DFT results

crystal	system	theory	result
gas-phase protolysis Mo((CH3)3CN)2(N(CH3)2)2 + N2H4 → Mo((CH3)3CN)2(N(CH3)2)(NH2NH) + HN(CH3)2	-	ωB97X-D3(BJ)	length of the reacting Mo–N bond in the first reactant 1.96 Å; Mo-N Mayer BO (reacting bond, reactant 1) 0.81; q(Mo) (Hirshfeld, reactant 1) 0.76 e; H–N interatomic distance for the bond undergoing reaction in the second reactant 1.02 Å; Mayer bond order of the reacting H-N bond in the second reactant 0.99
the transition state of the gas-phase protolysis Mo(N(CH3)2)4 + CH3CH(CH3)OH → Mo(CH3CH(CH3)O)(N(CH3)2)3 + HN(CH3)2	singlet path	ωB97X-D3(BJ)	breaking Mo–N bond length 2.12 Å; Mayer bond order (MBO) of the Mo–N bond being broken 0.66; breaking H–O bond length 1.26 Å; Mayer bond order (MBO) of the H–O bond being broken 0.44; r(Mo–O) for the bond being formed 2.37 Å; Mayer bond order of the developing molybdenum–oxygen bond 0.32